We ran HSE06 on Pd on a lattice site (PdC) in cubic diamond (C) (charge -1, spin 3/2, about Td symmetry, nucleus: C with 4 C at 1.54 to 1.56 Å, 2.96 Å from the atom with the most spin, mean of 12 alike) and found that its A_iso(¹³C) is 4.35 MHz, its ¹³C anisotropic hyperfine parameter b (A∥ = a + 2b) is -0.40 MHz, its atomic spin population (Voronoi partitioning) is 0.017 electrons, its s-orbital spin population in the atom's PAW sphere is 0.002 electrons and its net p-electron spin within the atom's projector augmented-wave sphere is 0.010 electrons.

We ran r2SCAN on HSE06 geometries on the C vacancy complexed with vanadium on the Si site in 4H-SiC (4H polytype, charge +2, spin 1/2, on the hexagonal site of C and the quasi-cubic site of Si, about Cs symmetry, nucleus: C with 3 Si at 1.89 to 1.90 Å and 1 V at 2.06 Å, 2.06 Å from the atom with the most spin) (remark: in a test radical the isotropic part was over 25% off the all-electron value) and found that its A_iso(¹³C) is -17.4 MHz and its ¹³C anisotropic hyperfine parameter b (A∥ = a + 2b) is 1.37 MHz.